Within r2SCAN meta-GGA, cubic zirconium vanadate (Pa$\bar{3}$) is found to have a strongest infrared line of 793 cm-1, a strongest infrared line's intensity of 10957 km/mol, a total infrared intensity of 20273 km/mol and a highest polar longitudinal frequency of 1027 cm-1.
Sr$_{4}$SnO$_{6}$ (R$\bar{3}$c) was studied in r2SCAN meta-GGA, where its strongest infrared line equals 326 cm-1, its strongest infrared line's intensity equals 1353 km/mol, its total infrared intensity equals 6822 km/mol and its highest polar longitudinal frequency equals 561 cm-1.